Calculated properties

[r2SCAN+rVV10] BaCu2SnSe4 [Ama2]: formation energy = -0.9 eV per atom
[PBEsol, Reuss's bound at 300 K] TbReCo [Imma]: Reuss bulk modulus at 300 K by PBEsol = 160.5 GPa